Simulation summary

crystal, method, remark, "rate constant k_hop(25 °C) per path, second easiest direction [s⁻¹]", "rate constant k_hop(100 °C) per path, second easiest direction [s⁻¹]", "rate constant k_hop(250 °C) per path, second easiest direction [s⁻¹]", "rate constant k_hop(400 °C) per path, second easiest direction [s⁻¹]"
V adatom on bare RuAl(110), transition-state theory on r2SCAN+rVV10 with rev-vdW-DF2's prefactor, this method missed its lab check on barriers; the program warned about an electronic state; functionals disagree on its spin; the slab's magnetism may be an artefact, 0.00014, 0.32, 2300, 310000
boron adatom on tungsten (100), transition-state theory on r2SCAN+rVV10, "this method missed its lab check on barriers; the slab's magnetism may be an artefact; the prefactor is assumed, and may be tenfold off", 1.5e-25, 6.7e-18, 3.4e-09, 0.00023
Sn adatom on bare AlN(10-10), transition-state theory on rev-vdW-DF2 with r2SCAN+rVV10's prefactor, the same calculation in r2SCAN+rVV10 missed its lab check on barriers; assumes that the spin changes freely along the path, 6.9e-12, 4.7e-07, 0.15, 170
single Mg atom adsorbed on the H-passivated Ge(100)-2×1 surface with one H per dimer atom, transition-state theory on PBEsol with r2SCAN+rVV10's prefactor, "the same calculation in r2SCAN+rVV10 missed its lab check on barriers; the prefactor is assumed, and may be tenfold off", 1.5e+06, 2.9e+07, 8.5e+08, 5.6e+09